Relaxed structures from a DFT study of the aqueous equilibrium [Ru(C6H4O2)2(H2O)2]⁻ ⇌ [Ru(C6H4O2)2(OH)(H2O)]²⁻ + H⁺; ligand, in any protonation state: catecholate

They can include metastable forms and fragments. Learned potentials proposed many of the starting structures.

A dissolved species (12 C, 11 H, 6 O and 1 Ru atoms, charge -2, doublet), relaxed in B3LYP-D4 in a continuum of water:
30
pbc="F F F"
Ru 0.476 0.86 -0.872
O 0.025 -1.067 -0.96
C -1.239 -1.276 -1.391
C -1.783 -2.561 -1.507
C -3.098 -2.739 -1.964
C -3.872 -1.625 -2.307
C -3.338 -0.332 -2.195
C -2.024 -0.134 -1.739
O -1.467 1.075 -1.613
H -1.163 -3.42 -1.235
H -3.511 -3.748 -2.051
H -4.897 -1.756 -2.665
H -3.937 0.544 -2.461
O -0.059 0.963 1.084
C 0.973 0.666 1.897
C 0.832 0.577 3.288
C 1.934 0.277 4.105
C 3.19 0.065 3.527
C 3.348 0.151 2.134
C 2.256 0.447 1.301
O 2.362 0.541 -0.029
H -0.158 0.746 3.725
H 1.805 0.209 5.189
H 4.054 -0.169 4.155
H 4.327 -0.013 1.674
O 1.154 0.899 -2.776
O 0.944 2.981 -0.729
H 1.901 3.142 -0.801
H 0.427 1.172 -3.358
H 0.539 3.524 -1.425

A dissolved species (12 C, 13 H, 7 O and 1 Ru atoms, charge -2, doublet), relaxed in B3LYP-D4 in a continuum of water:
33
pbc="F F F"
Ru -0.202 -0.549 -0.143
O 0.132 -2.163 -1.293
C 0.055 -1.852 -2.605
C 0.202 -2.811 -3.615
C 0.121 -2.442 -4.968
C -0.107 -1.105 -5.312
C -0.256 -0.134 -4.309
C -0.179 -0.486 -2.953
O -0.308 0.407 -1.961
H 0.382 -3.851 -3.328
H 0.234 -3.202 -5.745
H -0.172 -0.811 -6.363
H -0.434 0.914 -4.569
O -0.349 1.235 0.834
C -0.207 1.543 2.134
C -1.078 2.494 2.702
C -0.955 2.923 4.029
C 0.061 2.394 4.829
C 0.935 1.442 4.29
C 0.833 0.992 2.959
O 1.672 0.05 2.495
H -1.864 2.904 2.06
H -1.651 3.665 4.429
H 0.178 2.715 5.868
H 1.734 1.015 4.906
O -2.163 -0.832 -0.143
O 1.936 -0.233 0.005
O -0.025 -1.686 1.699
H -2.543 -0.348 -0.893
H 1.961 -0.007 1.017
H 2.205 0.568 -0.471
H -0.826 -1.627 2.243
H 0.679 -1.121 2.175

A dissolved species (12 C, 13 H, 7 O and 1 Ru atoms, charge -2, doublet), relaxed in B3LYP-D4 in a continuum of water:
33
pbc="F F F"
Ru 1.818 -0.455 1.13
O 1.086 -2.159 0.291
C 0.37 -1.874 -0.81
C -0.481 -2.8 -1.428
C -1.203 -2.448 -2.581
C -1.069 -1.166 -3.125
C -0.215 -0.23 -2.521
C 0.505 -0.561 -1.363
O 1.323 0.291 -0.74
H -0.577 -3.798 -0.991
H -1.87 -3.178 -3.046
H -1.631 -0.887 -4.02
H -0.11 0.778 -2.933
O -0.003 -0.037 1.895
C -0.862 0.784 1.269
C -2.036 0.273 0.689
C -2.974 1.104 0.067
C -2.744 2.481 0.009
C -1.579 3.012 0.576
C -0.635 2.187 1.202
O 0.462 2.764 1.763
H -2.195 -0.807 0.736
H -3.875 0.672 -0.376
H -3.464 3.146 -0.475
H -1.382 4.087 0.541
O 2.574 1.338 1.789
O 2.375 -1.289 2.937
O 3.8 -0.985 0.419
H 3.023 1.206 2.638
H 1.673 -1.875 3.254
H 4.36 -0.204 0.271
H 1.272 2.139 1.839
H 4.265 -1.509 1.094

A dissolved species (12 C, 11 H, 6 O and 1 Ru atoms, charge -2, doublet), relaxed in B3LYP-D4 in a continuum of water:
30
pbc="F F F"
Ru 0.496 0.977 -0.939
O 0.078 -0.972 -0.965
C -1.192 -1.202 -1.355
C -1.74 -2.491 -1.395
C -3.064 -2.689 -1.817
C -3.846 -1.593 -2.2
C -3.309 -0.298 -2.164
C -1.986 -0.079 -1.745
O -1.426 1.135 -1.696
H -1.116 -3.337 -1.093
H -3.48 -3.701 -1.843
H -4.878 -1.742 -2.529
H -3.913 0.565 -2.463
O -0.086 1.136 1.005
C 0.889 0.722 1.835
C 0.686 0.537 3.21
C 1.741 0.129 4.042
C 3.011 -0.094 3.499
C 3.231 0.088 2.124
C 2.187 0.492 1.275
O 2.351 0.692 -0.037
H -0.311 0.719 3.62
H 1.565 -0.014 5.112
H 3.837 -0.411 4.141
H 4.222 -0.082 1.691
O 1.217 0.977 -2.835
O 0.887 3.125 -0.898
H 1.727 3.351 -1.333
H 2.009 0.421 -2.88
H 0.212 3.639 -1.37

A dissolved species (12 C, 11 H, 6 O and 1 Ru atoms, charge -2, doublet), relaxed in B3LYP-D4 in a continuum of water:
30
pbc="F F F"
Ru -0.025 -0.126 -0.009
O 1.613 -1.183 0.671
C 1.524 -1.422 1.985
C 2.486 -2.156 2.697
C 2.348 -2.371 4.077
C 1.242 -1.852 4.76
C 0.271 -1.115 4.064
C 0.394 -0.892 2.685
O -0.504 -0.19 1.978
H 3.348 -2.556 2.153
H 3.107 -2.946 4.614
H 1.129 -2.018 5.835
H -0.599 -0.703 4.586
O -1.618 1.003 -0.662
C -1.55 1.224 -1.981
C -2.533 1.934 -2.689
C -2.41 2.143 -4.071
C -1.299 1.643 -4.76
C -0.307 0.932 -4.067
C -0.415 0.712 -2.686
O 0.508 0.042 -1.979
H -3.397 2.321 -2.14
H -3.187 2.697 -4.606
H -1.199 1.803 -5.837
H 0.568 0.536 -4.593
O 1.08 1.719 0.38
O -0.992 -1.825 -0.373
H 0.52 2.509 0.3
H -1.912 -1.724 -0.083
H 1.809 1.856 -0.249

A dissolved species (12 C, 11 H, 6 O and 1 Ru atoms, charge -2, doublet), relaxed in B3LYP-D4 in a continuum of water:
30
pbc="F F F"
Ru 0.856 0.559 -0.849
O -0.168 2.359 -0.553
C -0.509 2.481 0.734
C -1.289 3.544 1.219
C -1.618 3.634 2.581
C -1.168 2.66 3.478
C -0.384 1.592 3.012
C -0.048 1.488 1.656
O 0.712 0.484 1.175
H -1.638 4.302 0.511
H -2.229 4.469 2.935
H -1.423 2.725 4.54
H -0.022 0.822 3.701
O 1.772 -1.309 -1.04
C 0.829 -2.247 -1.174
C 1.118 -3.616 -1.304
C 0.087 -4.558 -1.439
C -1.249 -4.145 -1.446
C -1.558 -2.781 -1.318
C -0.538 -1.832 -1.184
O -0.797 -0.51 -1.066
H 2.166 -3.932 -1.297
H 0.335 -5.619 -1.538
H -2.055 -4.877 -1.55
H -2.597 -2.438 -1.323
O 2.676 1.719 -0.557
O 1.077 0.823 -2.841
H 2.552 2.651 -0.808
H 1.677 0.14 -3.178
H 3.433 1.409 -1.079

A dissolved species (12 C, 11 H, 6 O and 1 Ru atoms, charge -2, doublet), relaxed in B3LYP-D4 in a continuum of water:
30
pbc="F F F"
Ru 0.508 0.41 1.34
O -1.372 0.307 0.564
C -1.623 1.368 -0.224
C -2.742 1.443 -1.064
C -2.976 2.586 -1.847
C -2.087 3.664 -1.788
C -0.961 3.605 -0.951
C -0.708 2.469 -0.166
O 0.342 2.368 0.658
H -3.43 0.593 -1.096
H -3.852 2.626 -2.5
H -2.263 4.557 -2.394
H -0.261 4.445 -0.898
O 0.58 -1.594 1.836
C 0.984 -2.302 0.774
C 1.057 -3.705 0.772
C 1.489 -4.399 -0.369
C 1.856 -3.696 -1.522
C 1.792 -2.294 -1.537
C 1.363 -1.588 -0.405
O 1.298 -0.242 -0.376
H 0.768 -4.245 1.678
H 1.537 -5.491 -0.351
H 2.191 -4.233 -2.413
H 2.076 -1.73 -2.431
O 2.315 0.686 2.224
O -0.386 1.055 3.227
H -0.51 0.32 3.85
H 2.83 1.33 1.715
H 0.186 1.687 3.695

A dissolved species (12 C, 9 H, 5 O and 1 Ru atoms, charge -2, quartet), relaxed in B3LYP-D4 in a continuum of water:
27
pbc="F F F"
Ru 0.398 -1.727 0.166
O -0.886 -0.547 1.682
C -0.062 0.273 2.317
C -0.495 1.366 3.095
C 0.423 2.192 3.759
C 1.797 1.946 3.659
C 2.255 0.866 2.888
C 1.349 0.033 2.219
O 1.756 -1.022 1.489
H -1.57 1.556 3.173
H 0.058 3.032 4.357
H 2.515 2.589 4.175
H 3.325 0.658 2.796
O 0.504 -0.076 -0.986
C -0.221 -0.159 -2.118
C -0.36 0.892 -3.031
C -1.14 0.715 -4.185
C -1.775 -0.509 -4.426
C -1.637 -1.571 -3.519
C -0.863 -1.405 -2.364
O -0.655 -2.369 -1.453
H 0.141 1.843 -2.83
H -1.25 1.539 -4.894
H -2.383 -0.643 -5.324
H -2.126 -2.532 -3.699
O 0.288 -3.483 1.069
H 0.613 -3.459 1.982

A dissolved species (12 C, 11 H, 6 O and 1 Ru atoms, charge -2, quartet), relaxed in B3LYP-D4 in a continuum of water:
30
pbc="F F F"
Ru -1.757 0.571 0.126
O -2.587 -1.073 0.962
C -1.716 -2.094 1.064
C -2.015 -3.306 1.699
C -1.054 -4.327 1.743
C 0.201 -4.143 1.151
C 0.511 -2.934 0.511
C -0.438 -1.904 0.467
O -0.214 -0.713 -0.118
H -3 -3.439 2.154
H -1.292 -5.27 2.243
H 0.946 -4.942 1.187
H 1.487 -2.776 0.045
O 0.755 3.099 0.788
C 1.191 2.658 -0.384
C 2.556 2.752 -0.746
C 3.035 2.308 -1.984
C 2.154 1.747 -2.914
C 0.796 1.64 -2.586
C 0.298 2.081 -1.351
O -1.027 1.99 -1.088
H 3.244 3.191 -0.016
H 4.1 2.401 -2.218
H 2.514 1.394 -3.885
H 0.085 1.205 -3.296
O -3.406 1.663 0.313
O -0.674 1.48 2.06
H -3.273 2.561 -0.029
H -1.335 1.992 2.551
H -0.087 2.185 1.55

A dissolved species (12 C, 9 H, 5 O and 1 Ru atoms, charge -2, quartet), relaxed in B3LYP-D4 in a continuum of water:
27
pbc="F F F"
Ru 0.216 -0.936 0.064
O 0.823 -1.015 -3.403
C 0.775 0.34 -3.433
C 1.119 0.987 -4.63
C 1.062 2.378 -4.755
C 0.655 3.151 -3.663
C 0.305 2.521 -2.467
C 0.35 1.12 -2.319
O -0.048 0.593 -1.152
H 1.437 0.364 -5.471
H 1.338 2.851 -5.701
H 0.607 4.24 -3.739
H -0.023 3.108 -1.604
O 0.313 -2.264 1.565
C -0.272 -1.861 2.713
C -0.311 -2.641 3.873
C -0.94 -2.144 5.026
C -1.527 -0.874 5.015
C -1.493 -0.085 3.854
C -0.867 -0.569 2.698
O -0.782 0.111 1.545
H 0.152 -3.632 3.866
H -0.97 -2.756 5.932
H -2.017 -0.489 5.913
H -1.949 0.909 3.837
O 1.119 -2.002 -1.114
H 0.926 -1.404 -2.448

A dissolved species (12 C, 11 H, 6 O and 1 Ru atoms, charge -2, quartet), relaxed in B3LYP-D4 in a continuum of water:
30
pbc="F F F"
Ru -1.763 0.588 0.07
O -2.57 -1.077 0.886
C -1.669 -2.07 1.006
C -1.937 -3.284 1.651
C -0.948 -4.276 1.716
C 0.307 -4.061 1.133
C 0.586 -2.85 0.482
C -0.391 -1.85 0.418
O -0.194 -0.659 -0.179
H -2.922 -3.44 2.1
H -1.162 -5.22 2.224
H 1.075 -4.837 1.184
H 1.562 -2.669 0.023
O 0.714 3.095 0.789
C 1.172 2.68 -0.384
C 2.543 2.79 -0.719
C 3.047 2.379 -1.958
C 2.187 1.835 -2.918
C 0.824 1.711 -2.616
C 0.301 2.118 -1.38
O -1.027 2.006 -1.145
H 3.214 3.216 0.033
H 4.115 2.484 -2.17
H 2.567 1.508 -3.889
H 0.13 1.287 -3.348
O -3.388 1.729 0.248
O -0.73 1.471 2.032
H -4.108 1.236 0.671
H -1.402 1.982 2.508
H -0.134 2.178 1.531

A dissolved species (12 C, 9 H, 5 O and 1 Ru atoms, charge -2, quartet), relaxed in B3LYP-D4 in a continuum of water:
27
pbc="F F F"
Ru 0.918 0.947 -1.208
O 0.315 2.785 -0.576
C -0.102 2.793 0.7
C -0.658 3.91 1.337
C -1.043 3.825 2.684
C -0.871 2.633 3.397
C -0.312 1.508 2.769
C 0.069 1.58 1.425
O 0.609 0.552 0.744
H -0.785 4.837 0.772
H -1.48 4.699 3.176
H -1.172 2.572 4.446
H -0.171 0.57 3.314
O 1.826 -0.832 -1.531
C 1.027 -1.909 -1.429
C 1.538 -3.2 -1.241
C 0.677 -4.305 -1.16
C -0.705 -4.115 -1.266
C -1.232 -2.829 -1.454
C -0.389 -1.703 -1.543
O -0.831 -0.469 -1.734
H 2.622 -3.327 -1.158
H 1.09 -5.307 -1.012
H -1.383 -4.972 -1.202
H -2.312 -2.679 -1.539
O 1.281 1.578 -3.047
H 1.473 0.855 -3.664

A dissolved species (12 C, 11 H, 6 O and 1 Ru atoms, charge -2, quartet), relaxed in B3LYP-D4 in a continuum of water:
30
pbc="F F F"
Ru 0.997 1.024 0.721
O 1.168 -0.306 2.245
C -0.002 -0.466 2.896
C -0.18 -1.387 3.936
C -1.426 -1.5 4.572
C -2.495 -0.69 4.174
C -2.328 0.24 3.136
C -1.091 0.358 2.491
O -0.865 1.231 1.489
H 0.664 -2.014 4.238
H -1.556 -2.225 5.38
H -3.465 -0.778 4.669
H -3.155 0.88 2.816
O 0.502 -0.599 -0.73
C 0.336 -0.353 -2.025
C -0.927 -0.478 -2.644
C -1.105 -0.263 -4.015
C -0.014 0.099 -4.811
C 1.247 0.251 -4.22
C 1.434 0.038 -2.851
O 2.695 0.17 -2.34
H -1.772 -0.769 -2.013
H -2.098 -0.38 -4.458
H -0.137 0.27 -5.883
H 2.113 0.541 -4.821
O 0.764 2.585 -0.503
O 2.946 0.989 0.168
H 1.609 2.821 -0.916
H 3.425 0.307 0.662
H 2.711 0.404 -1.363

A dissolved species (12 C, 9 H, 5 O and 1 Ru atoms, charge -2, quartet), relaxed in B3LYP-D4 in a continuum of water:
27
pbc="F F F"
Ru -0.073 0.073 0.204
O 1.752 0.88 0.557
C 2.571 0.028 1.206
C 3.874 0.36 1.594
C 4.669 -0.583 2.264
C 4.166 -1.858 2.543
C 2.862 -2.203 2.154
C 2.058 -1.269 1.489
O 0.799 -1.53 1.086
H 4.256 1.359 1.368
H 5.685 -0.315 2.567
H 4.786 -2.592 3.064
H 2.456 -3.197 2.364
O -1.713 -0.884 -0.502
C -2.429 -0.115 -1.347
C -3.623 -0.535 -1.944
C -4.313 0.322 -2.815
C -3.809 1.598 -3.093
C -2.61 2.027 -2.503
C -1.917 1.182 -1.629
O -0.76 1.526 -1.028
H -4.006 -1.535 -1.719
H -5.246 -0.012 -3.276
H -4.346 2.265 -3.772
H -2.204 3.021 -2.714
O -0.998 0.834 2.051
H -1.887 1.153 1.831

A dissolved species (12 C, 9 H, 5 O and 1 Ru atoms, charge -2, quartet), relaxed in B3LYP-D4 in a continuum of water:
27
pbc="F F F"
Ru -0.195 -0.145 -1.094
O -2.051 0.445 -0.577
C -2.676 -0.337 0.323
C -4.051 -0.23 0.57
C -4.668 -1.038 1.537
C -3.903 -1.956 2.265
C -2.525 -2.071 2.031
C -1.883 -1.274 1.063
O -0.581 -1.342 0.806
H -4.632 0.495 -0.008
H -5.743 -0.948 1.716
H -4.376 -2.59 3.021
H -1.922 -2.786 2.599
O 0.699 1.472 -0.257
C 2.027 1.502 -0.482
C 2.852 2.559 -0.078
C 4.227 2.524 -0.359
C 4.778 1.433 -1.041
C 3.962 0.365 -1.445
C 2.589 0.387 -1.168
O 1.75 -0.613 -1.49
H 2.408 3.406 0.451
H 4.864 3.354 -0.044
H 5.849 1.408 -1.262
H 4.383 -0.494 -1.975
O -0.938 -1.49 -2.348
H -0.244 -2.035 -2.752

A dissolved species with 12 outer waters (12 C, 35 H, 18 O and 1 Ru atoms, charge -2, doublet), relaxed in B3LYP-D4 in a continuum of water:
66
pbc="F F F"
Ru 0.331 0.418 0.449
O 1.766 -0.637 1.418
C 1.411 -0.976 2.671
C 2.247 -1.704 3.527
C 1.814 -2.036 4.819
C 0.544 -1.643 5.258
C -0.301 -0.915 4.408
C 0.122 -0.577 3.117
O -0.643 0.123 2.254
H 3.235 -2.007 3.169
H 2.472 -2.605 5.48
H 0.206 -1.902 6.265
H -1.296 -0.601 4.738
O -1.067 1.574 -0.502
C -0.737 1.826 -1.79
C -1.586 2.509 -2.668
C -1.197 2.726 -3.997
C 0.044 2.263 -4.45
C 0.905 1.585 -3.576
C 0.525 1.364 -2.245
O 1.311 0.724 -1.358
H -2.554 2.862 -2.301
H -1.868 3.255 -4.678
H 0.347 2.428 -5.487
H 1.878 1.22 -3.915
O 1.251 2.166 1.262
O -0.473 -1.254 -0.304
H 0.63 2.936 1.222
H -1.313 -1.446 0.138
H 2.068 2.381 0.748
O -3.736 -1.401 -1.943
H -2.844 -1.396 -2.363
H -3.645 -2.021 -1.183
O 4.222 -0.48 0.345
H 3.365 -0.567 0.838
H 3.987 -0.823 -0.54
O -1.101 -1.432 -2.876
H -0.811 -0.609 -3.298
H -0.801 -1.34 -1.924
O 3.402 2.138 -0.428
H 2.689 1.68 -0.941
H 3.893 1.37 -0.062
O -0.931 3.784 1.088
H -1.275 3.408 1.932
H -1.135 3.074 0.433
O -3.672 0.855 -0.292
H -3.733 0.112 -0.936
H -2.731 1.16 -0.361
O -3.372 -2.951 0.364
H -4.114 -3.501 0.656
H -3.324 -2.202 1.015
O 1.469 -3.053 -0.194
H 1.958 -2.632 0.533
H 0.664 -2.462 -0.251
O -3.193 -0.727 1.913
H -2.251 -0.471 2.089
H -3.455 -0.12 1.178
O -1.741 2.332 3.311
H -1.232 2.535 4.109
H -1.334 1.496 2.954
O 2.78 -1.393 -2.042
H 2.363 -2.084 -1.477
H 2.233 -0.582 -1.85
O 2.077 -1.976 -4.631
H 2.354 -1.774 -3.702
H 2.905 -2.004 -5.133

A dissolved species with 12 outer waters (12 C, 35 H, 18 O and 1 Ru atoms, charge -2, doublet), relaxed in B3LYP-D4 in a continuum of water:
66
pbc="F F F"
Ru 0.191 0.386 -0.008
O 1.855 -0.604 0.724
C 1.754 -0.827 2.05
C 2.748 -1.483 2.788
C 2.585 -1.683 4.166
C 1.43 -1.229 4.812
C 0.429 -0.572 4.083
C 0.582 -0.37 2.706
O -0.353 0.257 1.955
H 3.645 -1.833 2.272
H 3.366 -2.197 4.733
H 1.303 -1.384 5.887
H -0.479 -0.21 4.572
O -1.45 1.422 -0.75
C -1.356 1.584 -2.09
C -2.372 2.174 -2.852
C -2.215 2.328 -4.236
C -1.04 1.896 -4.862
C -0.016 1.306 -4.108
C -0.167 1.145 -2.726
O 0.788 0.587 -1.95
H -3.283 2.509 -2.347
H -3.014 2.787 -4.823
H -0.916 2.015 -5.942
H 0.908 0.965 -4.582
O 1.19 2.226 0.45
O -0.73 -1.341 -0.419
H 0.55 2.975 0.44
H -1.681 -1.221 -0.256
H 1.883 2.412 -0.236
O -1.162 2.616 3.025
H -0.849 1.749 2.66
H -1.218 3.186 2.23
O 2.538 -2.852 -0.62
H 2.379 -2.007 -0.126
H 1.732 -3.369 -0.392
O 2.962 2.183 -1.602
H 3.565 1.574 -1.114
H 2.245 1.581 -1.919
O 4.268 0.293 -0.059
H 4.695 0.67 0.724
H 3.393 -0.051 0.268
O 0.049 -3.846 0.191
H -0.263 -2.914 0.03
H -0.298 -4.346 -0.579
O 2.064 -1.551 -3.039
H 1.674 -0.72 -2.67
H 2.285 -2.078 -2.236
O -0.655 -2.319 -2.931
H -0.72 -1.92 -2.019
H 0.284 -2.149 -3.165
O -0.823 -4.944 -2.272
H -0.8 -4.001 -2.59
H -1.754 -5.204 -2.322
O -3.575 -0.174 -0.125
H -2.873 0.478 -0.363
H -3.444 -0.311 0.842
O -2.899 -0.531 2.543
H -1.963 -0.276 2.346
H -3.24 0.225 3.07
O -1.091 3.74 0.472
H -1.387 2.931 -0.033
H -1.351 4.509 -0.056
O -3.61 1.834 3.895
H -3.569 1.773 4.862
H -2.727 2.2 3.623
